First-principles data

According to r2SCAN, CsRbCaH4 [I4mm] has an EFG tensor eigenvalue Vzz for Cs of -1.55 ×10²¹ V/m², a Cs quadrupolar asymmetry parameter ηQ of 0.00, an unsigned quadrupole coupling constant (QCC) of Cs of 0.129 MHz, a maximum cesium nuclear quadrupole resonance (NQR) frequency of 0.028 MHz, an EFG tensor eigenvalue Vzz for Rb of -0.104 ×10²¹ V/m² and a Rb quadrupolar asymmetry parameter ηQ of 0.00.
At the r2SCAN level, Mg2PdF8 [C2/m] shows an EFG tensor eigenvalue Vzz for Mg of -0.85 ×10²¹ V/m², a Mg quadrupolar asymmetry parameter ηQ of 0.03, an unsigned quadrupole coupling constant (QCC) of Mg of 4.07 MHz and a maximum magnesium nuclear quadrupole resonance (NQR) frequency of 1.22 MHz.
According to r2SCAN, MnPt2Cu6 [C2/m] has an EFG tensor eigenvalue Vzz for Mn of 4.12 ×10²¹ V/m², a Mn quadrupolar asymmetry parameter ηQ of 0.03, an unsigned quadrupole coupling constant (QCC) of Mn of 32.9 MHz and a maximum manganese nuclear quadrupole resonance (NQR) frequency of 9.86 MHz.
According to r2SCAN+U, YPu2F11 [Ibam] has an EFG tensor eigenvalue Vzz for Y of 6.14 ×10²¹ V/m² and an Y quadrupolar asymmetry parameter ηQ of 0.22.
According to r2SCAN, Y2Ag3SnS6 [C2/m] has an EFG tensor eigenvalue Vzz for Y of 2.58 ×10²¹ V/m², an Y quadrupolar asymmetry parameter ηQ of 0.01, an EFG tensor eigenvalue Vzz for Sn of 1.56 ×10²¹ V/m² and a Sn quadrupolar asymmetry parameter ηQ of 0.17.
According to r2SCAN, NbBO4 [I-4] has an EFG tensor eigenvalue Vzz for Nb of -0.64 ×10²¹ V/m², a Nb quadrupolar asymmetry parameter ηQ of 0.00, an unsigned quadrupole coupling constant (QCC) of Nb of 4.95 MHz, a maximum niobium nuclear quadrupole resonance (NQR) frequency of 0.825 MHz, an EFG tensor eigenvalue Vzz for B of -0.007 ×10²¹ V/m² and a B quadrupolar asymmetry parameter ηQ of 0.00.
According to r2SCAN+U, BaYCoMnO5 [Cm] has an EFG tensor eigenvalue Vzz for Co of 8.40 ×10²¹ V/m², a Co quadrupolar asymmetry parameter ηQ of 0.23, an unsigned quadrupole coupling constant (QCC) of Co of 85.3 MHz, a maximum cobalt nuclear quadrupole resonance (NQR) frequency of 18.2 MHz, an EFG tensor eigenvalue Vzz for Mn of -1.89 ×10²¹ V/m² and a Mn quadrupolar asymmetry parameter ηQ of 0.03.
At the r2SCAN+rVV10 level, C6H6BIO2 [P-1] shows an EFG tensor eigenvalue Vzz for B of 3.09 ×10²¹ V/m², a B quadrupolar asymmetry parameter ηQ of 0.37, an unsigned quadrupole coupling constant (QCC) of B of 3.03 MHz, a maximum boron nuclear quadrupole resonance (NQR) frequency of 1.55 MHz, an EFG tensor eigenvalue Vzz for I of 105 ×10²¹ V/m² and an I quadrupolar asymmetry parameter ηQ of 0.10.
At the r2SCAN+rVV10 level, CeSe2S [P21/m] shows an EFG tensor eigenvalue Vzz for S of -0.85 ×10²¹ V/m², a S quadrupolar asymmetry parameter ηQ of 0.93, an unsigned quadrupole coupling constant (QCC) of S of 1.43 MHz and a maximum sulfur nuclear quadrupole resonance (NQR) frequency of 0.811 MHz.
At the r2SCAN level, FeCoAs4 [P2/m] shows an EFG tensor eigenvalue Vzz for Fe of 5.73 ×10²¹ V/m², a Fe quadrupolar asymmetry parameter ηQ of 0.82, an EFG tensor eigenvalue Vzz for Co of 8.10 ×10²¹ V/m², a Co quadrupolar asymmetry parameter ηQ of 0.91, an unsigned quadrupole coupling constant (QCC) of Co of 82.2 MHz and a maximum cobalt nuclear quadrupole resonance (NQR) frequency of 16.0 MHz.
According to r2SCAN, NaAuS2 [P21/c] has an EFG tensor eigenvalue Vzz for Na of -0.79 ×10²¹ V/m², a Na quadrupolar asymmetry parameter ηQ of 0.65, an unsigned quadrupole coupling constant (QCC) of Na of 1.98 MHz and a maximum sodium nuclear quadrupole resonance (NQR) frequency of 1.06 MHz.
According to r2SCAN+rVV10, Cs2VTe3 [Cmcm] has an EFG tensor eigenvalue Vzz for Cs of 6.29 ×10²¹ V/m², a Cs quadrupolar asymmetry parameter ηQ of 0.67, an unsigned quadrupole coupling constant (QCC) of Cs of 0.522 MHz, a maximum cesium nuclear quadrupole resonance (NQR) frequency of 0.107 MHz, an EFG tensor eigenvalue Vzz for V of 7.65 ×10²¹ V/m² and a V quadrupolar asymmetry parameter ηQ of 0.02.
According to r2SCAN+rVV10, Ca(ClO4)2·4H2O [P-1] has an EFG tensor eigenvalue Vzz for Ca of -3.15 ×10²¹ V/m², a Ca quadrupolar asymmetry parameter ηQ of 0.58, an unsigned quadrupole coupling constant (QCC) of Ca of 3.10 MHz and a maximum calcium nuclear quadrupole resonance (NQR) frequency of 0.642 MHz.
According to r2SCAN+rVV10, FrHgI3 [C2/m] has an EFG tensor eigenvalue Vzz for Fr of 9.56 ×10²¹ V/m² and a Fr quadrupolar asymmetry parameter ηQ of 0.53.
At the r2SCAN+rVV10 level, BaAg3S3 [P63/m] shows an EFG tensor eigenvalue Vzz for S of -6.34 ×10²¹ V/m², a S quadrupolar asymmetry parameter ηQ of 0.61, an unsigned quadrupole coupling constant (QCC) of S of 10.6 MHz and a maximum sulfur nuclear quadrupole resonance (NQR) frequency of 5.63 MHz.
According to r2SCAN, ZnGa6Sn [P-1] has an EFG tensor eigenvalue Vzz for Zn of -5.42 ×10²¹ V/m², a Zn quadrupolar asymmetry parameter ηQ of 0.16, an unsigned quadrupole coupling constant (QCC) of Zn of 16.0 MHz, a maximum zinc nuclear quadrupole resonance (NQR) frequency of 4.77 MHz, an EFG tensor eigenvalue Vzz for Sn of -12.4 ×10²¹ V/m² and a Sn quadrupolar asymmetry parameter ηQ of 0.03.
At the r2SCAN level, Ca7Pd2Ag2 [Imm2] shows an EFG tensor eigenvalue Vzz for Pd of 3.75 ×10²¹ V/m², a Pd quadrupolar asymmetry parameter ηQ of 0.96, an unsigned quadrupole coupling constant (QCC) of Pd of 59.8 MHz and a maximum palladium nuclear quadrupole resonance (NQR) frequency of 15.9 MHz.
At the r2SCAN level, La2CoSi2 [C2/m] shows an EFG tensor eigenvalue Vzz for Co of 7.38 ×10²¹ V/m², a Co quadrupolar asymmetry parameter ηQ of 0.36, an unsigned quadrupole coupling constant (QCC) of Co of 74.9 MHz and a maximum cobalt nuclear quadrupole resonance (NQR) frequency of 15.8 MHz.
According to r2SCAN+rVV10, Cs2PbIBrCl2 [I4mm] has an EFG tensor eigenvalue Vzz for Br of 11.0 ×10²¹ V/m², a Br quadrupolar asymmetry parameter ηQ of 0.00, an unsigned quadrupole coupling constant (QCC) of Br of 81.8 MHz, a maximum bromine nuclear quadrupole resonance (NQR) frequency of 40.9 MHz, an EFG tensor eigenvalue Vzz for Cl of 7.88 ×10²¹ V/m² and a Cl quadrupolar asymmetry parameter ηQ of 0.22.
At the r2SCAN level, KCe(CO3)(PO4) [P21] shows an EFG tensor eigenvalue Vzz for C of 2.84 ×10²¹ V/m², a C quadrupolar asymmetry parameter ηQ of 0.49, an EFG tensor eigenvalue Vzz for P of -0.84 ×10²¹ V/m² and a P quadrupolar asymmetry parameter ηQ of 0.29.
According to r2SCAN+rVV10, C10H14CrN2NaO8 [C2/c] has an EFG tensor eigenvalue Vzz for Na of -0.96 ×10²¹ V/m², a Na quadrupolar asymmetry parameter ηQ of 0.95, an unsigned quadrupole coupling constant (QCC) of Na of 2.42 MHz, a maximum sodium nuclear quadrupole resonance (NQR) frequency of 1.38 MHz, an EFG tensor eigenvalue Vzz for Cr of 2.22 ×10²¹ V/m² and a Cr quadrupolar asymmetry parameter ηQ of 0.75.
At the r2SCAN level, Sc5Ge2Se2 [Cmce] shows an EFG tensor eigenvalue Vzz for Ge of 7.06 ×10²¹ V/m², a Ge quadrupolar asymmetry parameter ηQ of 0.06, an unsigned quadrupole coupling constant (QCC) of Ge of 33.5 MHz, a maximum germanium nuclear quadrupole resonance (NQR) frequency of 5.58 MHz, an EFG tensor eigenvalue Vzz for Se of 1.94 ×10²¹ V/m² and a Se quadrupolar asymmetry parameter ηQ of 0.12.
According to r2SCAN, TlBa2InO5 [Ima2] has an EFG tensor eigenvalue Vzz for In of 15.1 ×10²¹ V/m², an In quadrupolar asymmetry parameter ηQ of 0.07, an unsigned quadrupole coupling constant (QCC) of In of 282 MHz and a maximum indium nuclear quadrupole resonance (NQR) frequency of 46.9 MHz.
According to r2SCAN+rVV10, C8H12ClN3O3S [P21] has an EFG tensor eigenvalue Vzz for S of -26.2 ×10²¹ V/m², a S quadrupolar asymmetry parameter ηQ of 0.54, an unsigned quadrupole coupling constant (QCC) of S of 44.0 MHz, a maximum sulfur nuclear quadrupole resonance (NQR) frequency of 23.0 MHz, an EFG tensor eigenvalue Vzz for Cl of 1.82 ×10²¹ V/m² and a Cl quadrupolar asymmetry parameter ηQ of 0.82.
At the r2SCAN level, Nb3O7F [Cm] shows an EFG tensor eigenvalue Vzz for F of 13.5 ×10²¹ V/m² and a F quadrupolar asymmetry parameter ηQ of 0.19.
According to r2SCAN, VAlB4 [P6/mmm] has an EFG tensor eigenvalue Vzz for V of -0.87 ×10²¹ V/m², a V quadrupolar asymmetry parameter ηQ of 0.54, an unsigned quadrupole coupling constant (QCC) of V of 1.09 MHz, a maximum vanadium nuclear quadrupole resonance (NQR) frequency of 0.227 MHz, an EFG tensor eigenvalue Vzz for Al of 0.85 ×10²¹ V/m² and an Al quadrupolar asymmetry parameter ηQ of 0.03.
At the r2SCAN+rVV10 level, CsSbSe2 [P21/c] shows an EFG tensor eigenvalue Vzz for Cs of 4.35 ×10²¹ V/m², a Cs quadrupolar asymmetry parameter ηQ of 0.12, an unsigned quadrupole coupling constant (QCC) of Cs of 0.361 MHz, a maximum cesium nuclear quadrupole resonance (NQR) frequency of 0.077 MHz, an EFG tensor eigenvalue Vzz for Sb of -22.8 ×10²¹ V/m² and a Sb quadrupolar asymmetry parameter ηQ of 0.73.
At the r2SCAN level, winstanleyite (titanium tellurite) shows an EFG tensor eigenvalue Vzz for Ti of -0.82 ×10²¹ V/m², a Ti quadrupolar asymmetry parameter ηQ of 0.00, an unsigned quadrupole coupling constant (QCC) of Ti of 4.90 MHz, a maximum titanium nuclear quadrupole resonance (NQR) frequency of 1.05 MHz, an EFG tensor eigenvalue Vzz for Te of -49.9 ×10²¹ V/m² and a Te quadrupolar asymmetry parameter ηQ of 0.48.
According to r2SCAN+U+rVV10, K2SrMnBr6 [P21/c] has an EFG tensor eigenvalue Vzz for K of -0.84 ×10²¹ V/m², a K quadrupolar asymmetry parameter ηQ of 0.42, an unsigned quadrupole coupling constant (QCC) of K of 1.23 MHz, a maximum potassium nuclear quadrupole resonance (NQR) frequency of 0.632 MHz, an EFG tensor eigenvalue Vzz for Sr of 0.75 ×10²¹ V/m² and a Sr quadrupolar asymmetry parameter ηQ of 0.33.
According to r2SCAN, HfNi9Ga2 [P4/mmm] has an EFG tensor eigenvalue Vzz for Hf of 2.31 ×10²¹ V/m², a Hf quadrupolar asymmetry parameter ηQ of 0.00, an unsigned quadrupole coupling constant (QCC) of Hf of 188 MHz, a maximum hafnium nuclear quadrupole resonance (NQR) frequency of 40.3 MHz and an EFG tensor eigenvalue Vzz for Ga of 0.03 ×10²¹ V/m².
At the r2SCAN+U+rVV10 level, MnOAt2 [C2/m] shows an EFG tensor eigenvalue Vzz for Mn of -14.4 ×10²¹ V/m², a Mn quadrupolar asymmetry parameter ηQ of 0.16, an unsigned quadrupole coupling constant (QCC) of Mn of 115 MHz, a maximum manganese nuclear quadrupole resonance (NQR) frequency of 34.4 MHz, an EFG tensor eigenvalue Vzz for O of -7.15 ×10²¹ V/m² and an O quadrupolar asymmetry parameter ηQ of 0.36.
According to r2SCAN, CaY4S4 [C2/m] has an EFG tensor eigenvalue Vzz for Ca of -0.52 ×10²¹ V/m², a Ca quadrupolar asymmetry parameter ηQ of 0.16, an unsigned quadrupole coupling constant (QCC) of Ca of 0.514 MHz and a maximum calcium nuclear quadrupole resonance (NQR) frequency of 0.110 MHz.